At the DD-PBE0 on HSE06 geometries level, a substitutional beryllium atom (Be<sub>C</sub>) in C [Fd-3m] (charge -1, spin 1/2, about C3v symmetry, nucleus: Be with 4 C at 1.63 to 1.79 Å, part of the defect, 1.79 Å from the atom with the most spin) shows an isotropic part of the beryllium-9 hyperfine coupling tensor of 0.56 MHz, a ⁹Be anisotropic hyperfine parameter b (A∥ = a + 2b) of -3.66 MHz, a ⁹Be quadrupole coupling constant of 1.99 MHz and a Voronoi spin population of the atom of 0.111 electrons.
At the r²SCAN on r²SCAN+rVV10 geometries level, an O atom (in C4O4W; bonded to C; one of 4 alike) of the adsorbed product of the step W(CO)5* → W(CO)4* + CO* (earlier: W(CO)6 dissociates at its bond to CO) on bare Pt(111) (coverage 0.94 per nm²) (remark: the program warned about the relaxation's electronic state; the product may have lower forms) shows a Bader charge on O in the ground state of -1.12 e, a Bader charge of O with the core hole (hole charge included) of -0.72 e, a Bader electrons gained by the adsorbate upon core-hole creation (overestimates the charge transfer) of 0.83 and a peak-to-peak variation of the initial-state oxygen 1s shift among like atoms of 0.39 eV.